3C-carborundum in No. 216, vacancy-B pair (V_Si–B_Si), ground-state structure at each charge state q; DFT-HSE06 (remark: the spin is unsure; not checked against measurements); relaxation volume (charge -1, Fermi level at the valence band top) -3.0 Å³; relaxation volume (charge -1, Fermi level at the conduction band bottom) -2.6 Å³; slope of the formation energy with tensile biaxial strain in the (001) plane (charge -1, Fermi level at the valence band top, minimum over orientations) 30 meV/%; slope of the formation energy with tensile biaxial strain in the (001) plane (charge -1, Fermi level at the valence band top, maximum over orientations) 71 meV/%; slope of the formation energy with tensile strain under uniaxial stress along [110] (charge -1, Fermi level at the valence band top, minimum over orientations) 16 meV/%; slope of the formation energy with tensile strain under uniaxial stress along [110] (charge -1, Fermi level at the valence band top, maximum over orientations) 38 meV/%
In-Ga-Zn oxide (amorphous, 1:4:1 metal atomic ratio), Ga atom (bonded to 5 O at 1.88 to 2.00 Å), quenched sample no. 8, free of defects; HSE06 on r2SCAN geometries (remark: such values missed their lab check; a learned potential made the glass); quadrupole coupling C_Q of ⁷¹Ga 10.1 MHz
Re at the Σ3 symmetric tilt boundary with (112) boundary plane and [11̄0] tilt axis in fcc Cu, one segregated atom for every 0.63 nm² of boundary; RPBE (remark: only its sign in r2SCAN was checked against measurements); Rice-Wang change in the work of separation per solute atom (negative if embrittling) (solute at its most stable site on either fracture surface) 0.05 eV
wurtzite Al0.75Sc0.25N with Si on 4.17% of the cation sites and C on 4.17% of the anion sites, stress-free, one quasi-random Al34Sc12Si2C2N46 cell, uniform polarization reversal through the layered hexagonal structure; r2SCAN+rVV10; volume per cation site (at the transition state) 21.39 Å³; c/a ratio (at the transition state) 1.297; calculated band gap (at the transition state) 2.21 eV
cubic Mo (molybdenum) in No. 229, pair of substitutional ruthenium (replacing molybdenum) and interstitial oxygen atoms, supercell of 108 sites, pair distance 2.95 Å, 2 shared host neighbours, O with 4 neighbouring Mo; RPBE on rescaled r2SCAN geometries (remark: not checked against measurements; the interaction reaches far, so further shells and periodic images may matter); binding energy (positive if they attract) 0.228 eV
Zr-doped GaAs (F-43m, 6.25% of Ga sites substituted, 1.4×10²¹ cm⁻³), periodic dopants in charge state q = 0, undoped lattice parameters from r2SCAN, w/o SOC; HSE06 on r2SCAN geometries (remark: not checked against measurements); mean energy of the second-lowest majority-spin Zr d level in the conduction band (above the valence band edge) 2.66 eV; bottom of the second-lowest majority-spin Zr d level in the conduction band (above the valence band edge) 2.64 eV; top of the second-lowest majority-spin Zr d level in the conduction band (above the valence band edge) 2.71 eV; filling of the second-lowest majority-spin Zr d level in the conduction band 0.0 %; share on Zr of the second-lowest majority-spin Zr d level in the conduction band 33 %
[Cd(C₂O₄)₂(H₂O)₂]²⁻(aq), distorted octahedral, singlet, ligand bound by 4 carboxyl O; ligand, in any protonation state: oxalate; ωB97M-V/SMD//B3LYP-D4 with no outer waters; HOMO energy -9.389 eV; LUMO energy (may be a diffuse state) 0.677 eV; continuum solvation energy -890.4 kJ/mol; dipole moment (about the center of mass) 21.65 D
orthorhombic Cu₃Sn in No. 59, D0a, axes ordered b < c < a, [001] tension with all other stress components relaxed to zero; DFT-r2SCAN; transverse strain (along [100], at 15% tensile strain) -3.6 %; transverse strain (along [100], at 16.2% tensile strain) -4.0 %; transverse strain (along [100], at 17.5% tensile strain) -4.5 %
ordered Hf₀.₅Zr₀.₅O₂ in No. 7, Ti-F pair (Ti_Hf–F_O), polar orthorhombic phase, Hf and Zr in alternate (001) planes, charge -1, spin 1, on the O site with 2 Hf and 1 Zr at a mean 2.11 Å, about C1 symmetry, nucleus: Zr with 7 O at 2.05 to 2.26 Å, 3.89 Å from the atom with the most spin; DFT-HSE06 (remark: hardly checked against measurements for such a metal; the isotropic part is numerically unsure by about 3 MHz; the isotropic part lacks core polarization); isotropic ⁹¹Zr hyperfine coupling a -0.95 MHz
amorphous In-Ga-O with In:Ga = 2:1, In atom (bonded to 5 O; 3.21 Å from the defect) at interstitial H (charge -1; as a hydroxyl; nearest metals Ga at 2.4 Å, In at 2.7 Å, In at 2.8 Å, Ga at 2.8 Å and In at 3.0 Å); LAK on r2SCAN geometries (remark: such values missed their lab check, which had only other elements; a learned potential made the glass; it may ionize in a larger cell; metals trap two of the electrons, and in HSE06 such forms are almost never as stable as charge +1; the sign means little, as η is near 1); quadrupole coupling C_Q of ¹¹⁵In -116 MHz
interstitially incorporated Ca in amorphous Si₂N₂O, charge state 0, averaged over cells; r2SCAN+rVV10 on r2SCAN geometries (remark: not checked against measurements; a learned potential made the glass; the guest binds to a flaw of the glass in some cells; a lower path may be missing; the glass settles at the lowest site, which raises the barrier); barrier to migrate 10 Å from its lowest site 3.59 eV
β-gallia in No. 12, Ca-C pair (Ca_Ga–C_O), charge 0, spin 1/2, on the O site with 3 Ga at a mean 1.91 Å and the Ga site with 6 O at a mean 2.00 Å, about C1 symmetry, nucleus: Ga with 6 O at 1.90 to 2.08 Å, 4.45 Å from the atom with the most spin; DFT-HSE06 (remark: the isotropic part lacks core polarization); isotropic ⁶⁹Ga hyperfine coupling a 20.6 MHz; axial ⁶⁹Ga hyperfine coupling b (A∥ = a + 2b) 1.31 MHz
InGaZnO4 in P2/m, vacancy of O, Ga and Zn ordered in rows, charge +1, spin 1/2, on the O site with 3 In and 1 Zn at a mean 2.12 Å, about Cs symmetry, nucleus: Ga with 5 O at 1.86 to 2.13 Å, 3.59 Å from the atom with the most spin, mean of 2 alike; DFT-HSE06 (remark: this charge is never the stable one); quadrupole coupling eQVzz/h of ⁶⁹Ga 15.0 MHz; field-gradient asymmetry η 0.07; net spin on the atom (in its Voronoi cell) 0.005 electrons; net s spin on the atom (in its PAW sphere) 0.003 electrons; net p spin on the atom (in its PAW sphere) 0.001 electrons; net d spin on the atom (in its PAW sphere) 0.001 electrons
gaseous GeEtCl2, name: dichloro(ethyl)germanium; G0W0@ωB97X-D3(BJ)//ωB97X-D3(BJ) (remark: not checked against measurements); binding energy of occupied level 19 (counted from the highest, with levels of like energy grouped) 25.4 eV
the first intermediate in the aqueous cleavage of the In-P bond of In(OH)2(H2O)-PH2 (a cluster model of InP) by HF, 6 further explicit waters, etchant at 1 mol/L, a path on which the metal first binds the new group; at this point: with the bond whole and no new group other than water on the metal; ωB97M-V/SMD//B3LYP-D4; In-P Wiberg bond order (bond to the leaving group) 0.47; intrinsic atomic orbital charge on the central In 1.46 e; intrinsic atomic orbital charge on the leaving P 0.21 e
substitutional Cl at the O site in a-InGaZnO with In:Ga:Zn = 2:1:2, nearest neighbors of the original O atom: Zn (1.88 Å), Ga (2.07 Å), In (2.16 Å), In (2.34 Å); HISS (remark: a learned potential made the glass; not checked against measurements; one site in one model; includes a lasting rearrangement of the glass); Fermi level, counted upwards from the conduction band minimum, at which the ion takes two electrons and parts into a neutral O vacancy and a distant ion (charge +1) 0.52 eV
splitting of Mo(PF₃)* into Mo* and PF₃* on the Mo/N-terminated (001) facet of β-Mo₂N; r2SCAN+rVV10//rev-vdW-DF2 (remark: this method puts whole depositions too far uphill); reaction energy (each species adsorbed separately) 0.39 eV
amorphous In-Ga oxide (In:Ga = 1:5), O atom (bonded to 1 In and 2 Ga; 2.82 Å from the defect) at interstitial H (charge -1; as H on metal; nearest metals Ga at 1.5 Å, Ga at 2.6 Å, Ga at 2.7 Å, In at 2.8 Å and Ga at 3.1 Å); HSE06 on r2SCAN geometries (remark: such values missed their lab check; a learned potential made the glass; usually not the lowest form at this charge; includes a lasting rearrangement of the glass; the sign means little, as η is near 1); quadrupole coupling C_Q of ¹⁷O 5.10 MHz
reaction Sc(Me-amd)Cp2* → Sc(Me-amd)(Cp)* + (Cp)* on Al/Sc-terminated Al3Sc(111) precovered with 10.3 Sc per nm², 2.03 nm² cell, Me-amd: N,N'-dimethylacetamidinate; rev-vdW-DF2 (remark: this method missed its lab check on clean surfaces' barriers; the program warned about an electronic state; an adsorbate's ring lies on the surface, and has nearly left its metal; an adsorbed state may be short-lived; it may split as it lands; the path may rise further; only an estimate, as no saddle converged); activation barrier from the adsorbed reactant 0.09 eV
F-covered AlN(0001), θ = 0.75 per top Al atom, recoil ejection of AlF from the surface, Al at z_top − 1.69 Å (z_top = highest atom), AlF kicked as one unit along the outward normal with its shared ligands, bonded to the surface via 3 Al-N, 1 Al-F and 1 F-Al, A = 1.00 nm², T = 0 K, 13.12 eV recoil, single trajectory, fragment = kicked atoms + ligands that went with them − any that came off; r2SCAN molecular dynamics; kinetic energy of the departing fragment along the normal (at 7.43 fs) 11.11 eV; kinetic energy of the departing fragment along the normal (at 15.93 fs) 7.40 eV; kinetic energy of the departing fragment along the normal (at 26.05 fs) 4.33 eV; kinetic energy of the departing fragment along the normal (at 38.9 fs) 2.13 eV; kinetic energy of the departing fragment along the normal (at 60.97 fs) 0.77 eV; kinetic energy of the departing fragment along the normal (at 90.71 fs) 0.82 eV
In-Ga-Zn oxide (amorphous, 3:1:1 metal atomic ratio), Zn atom (bonded to 4 O at 1.93 to 2.07 Å), quenched sample no. 5, free of defects; DFT-r2SCAN (remark: such values missed their lab check; a learned potential made the glass); quadrupole coupling C_Q of ⁶⁷Zn -18.5 MHz; field-gradient asymmetry η 0.65
amorphous SiBCN with 8% H (modelled as Si28B24N54C8H10), reaction B-C + CH3OH → B-OCH3 + H-C of one molecule with one B-C bond, at one 1.6 Å bond picked as typical, with the attacked B bonded to 2 N and 1 C, and the leaving C to 2 B and 2 Si at angles of 92°, 118° and 121° to the bond; transition-state theory on r2SCAN+rVV10 (remark: not checked against measurements; the glass is a bond-switching model; other bonds change too; includes the molecule's move from another atom, where it may react more easily; no tunnelling or back reaction); log10 of the prefactor in s⁻¹ (including the zero-point term, 25 °C) 13.3; log10 of the prefactor in s⁻¹ (including the zero-point term, 400 °C) 12.2; log10 of the prefactor in s⁻¹ (including the zero-point term, 900 °C) 11.9
dimerized Si(100) (2×1) fully covered by NH₂/H pairs, one per dimer, with the NH₂ groups in line along one side of the row, surface Si atom (bonded to H and 2 Si, and to C of the adsorbate; 1.6 Å below the adsorbate-free surface's top heavy atom) beside reacted CO2 (inserted into a surface Si-Si bond), coverage = 0.85/nm2; r2SCAN on r2SCAN+rVV10 geometries (remark: other products may be lower); Bader charge of Si (ground state) 1.08 e; Bader charge of Si (with the core hole, counting its charge) 0.01 e
solid Nb(hmds)(CH2tBu)2(C3H9NSi) (CH2tBu has SMILES CC(C)(C)[CH2-], C3H9NSi has SMILES C[Si](C)(C)[N-2]), molecular crystal, space group P1̄, Z = 4 in the primitive cell, hypothetical structure based on the Ta analogue; PBE0-D4//rev-vdW-DF2 (remark: the same calculation in rev-vdW-DF2 missed its lab check on differences between like compounds); static sublimation energy (no vibrations) 109.3 kJ/mol; sublimation enthalpy at 298 K (estimated as the static energy minus 2RT) 104.3 kJ/mol; D4 dispersion part of the static sublimation energy 134.0 kJ/mol
hydroxyl-terminated monoclinic HfO₂(1̄11) with 2.3 terminal and 2.3 bridged OH per nm², band of the Mo-O stretch of O bonded to Mo (the lower in wavenumber of 2 such; one mode per cell) at the reacting site after the step O-H* + MoOCl4 → O-MoOCl3* + HCl, supercell cross-section 1.3 nm²; r2SCAN+rVV10 (remark: not checked against measurements; other bonds also changed, which the equation doesn't show; the product may have lower forms); infrared intensity (per cell, field normal to the surface) 19 km/mol
a-Nb₂O₅, reaction Nb-O + HBr → Nb-Br + H-O of one molecule with one Nb-O bond, one typical bond, r = 1.94 Å, θ(Nb–O–Nb) = 166°, nearest neighbors of attacked Nb: 7 O, of leaving O: 2 Nb; PBE0-D3(BJ) on r2SCAN+rVV10 geometries (remark: barely checked against measurements; a learned potential made the glass; probably about 0.2 eV too low, to judge by coupled cluster on molecules; the search is unsure in glasses with a metal; the attacked bond doesn't fully break); transition-state energy (relative to the free gas and the empty glass) 1.01 eV; activation barrier (from the molecule's lowest state beside the bond) 0.19 eV
amorphous Ga-Zn-O with Ga:Zn = 1:2, O atom (bonded to 1 Ga and 2 Zn; 3.77 Å from the defect) at an O vacancy holding one H (charge -1; as H on metal; the missing O was bonded to 4 Zn; nearest metals Zn at 1.8 Å, Zn at 1.8 Å, Zn at 2.0 Å, Zn at 2.2 Å and Ga at 3.1 Å); HSE06 on r2SCAN geometries (remark: such values missed their lab check; a learned potential made the glass; it may ionize in a larger cell; metals trap two of the electrons, and in HSE06 such forms are almost never as stable as charge +1); quadrupole coupling C_Q of ¹⁷O 5.21 MHz
gaseous HfCl3(OAc), name: (acetato)trichlorohafnium; G0W0@ωB97X-D3(BJ)//ωB97X-D3(BJ) (remark: not checked against measurements); binding energy of occupied level 7 (counted from the highest, with levels of like energy grouped) 12.8 eV; binding energy of occupied level 8 (counted from the highest, with levels of like energy grouped) 13.0 eV; binding energy of occupied level 9 (counted from the highest, with levels of like energy grouped) 13.3 eV; binding energy of occupied level 10 (counted from the highest, with levels of like energy grouped) 13.9 eV; binding energy of occupied level 11 (counted from the highest, with levels of like energy grouped) 15.1 eV; binding energy of occupied level 12 (counted from the highest, with levels of like energy grouped) 15.6 eV
OH-functionalized amorphous Ta₂O₅ at 4.7 OH/nm², etch step *Ta + *OH + HI(g) → *Ta-I + H2O(g) (HI turning OH into H2O), Ta site with six starting O neighbours at 1.86, 1.90, 1.93, 1.97, 2.16, 2.17 Å, cell area 1.27 nm²; r2SCAN+rVV10 (remark: not checked against measurements; one patch of a glass that a learned potential made; the surface is metastable, as it has a lower form); adsorption energy before reaction (negative if bound) -0.49 eV; reaction energy (from the separated reactants to the separated products) -0.24 eV; reaction energy (from the separated reactants to the separated products, at the best site found) -0.44 eV; reaction energy (from the separated reactants to the adsorbed products, before desorption) -0.50 eV
polar orthorhombic (Pca21) ZrO2 with Gd on 12.5% of the cation sites and compensating vacancies on 3.12% of the O sites, (001) film at +2% biaxial strain, one quasi-random Zr28Gd4O62 cell; r2SCAN+rVV10 (remark: a more distorted form of the stress-free polar phase is lower); volume per cation site 35.89 Å³; mean polar displacement of the anions from their fluorite sites 0.232 Å; mean in-plane stress (positive if tensile) 7.3 GPa
the transition state of the gas-phase reaction Ru(acac)2(CO) + C6H5OH → RuH(OC6H5)(acac)2(CO), singlet path; second reactant: a molecular model of a phenolic hydroxyl; surface modeled: an oxidised carbon mask, or a resist; acac: acetylacetonate; ωB97X-D3(BJ); H-O distance (breaking bond) 2.63 Å; H-O Mayer bond order (breaking bond) 0.00; Ru-H distance (forming bond) 1.62 Å; Ru-H Mayer bond order (forming bond) 0.57; Ru-O distance (forming bond) 2.03 Å; Ru-O Mayer bond order (forming bond) 0.74
solid Cr(C16H22Si2) (C16H22Si2 has SMILES C[Si](C)(c1ccccc1)[Si](C)(C)c1ccccc1), molecular crystal, space group Pnma, 4 formula units per primitive cell; rev-vdW-DF2 (remark: this method missed its lab check on differences between like compounds; melting and decomposition are ignored; this method overstates metal-organics' vapor pressures, on average over tenfold; a very soft mode may overstate the entropy and pressure; this functional's sublimation energies depend on the pseudopotentials); log10 of the vapor pressure in Pa (25 °C) -3.7; log10 of the vapor pressure in Pa (100 °C) 0.4; log10 of the vapor pressure in Pa (150 °C) 2.3; log10 of the vapor pressure in Pa (200 °C) 3.8; sublimation temperature at a vapor pressure of 1 Torr 417 K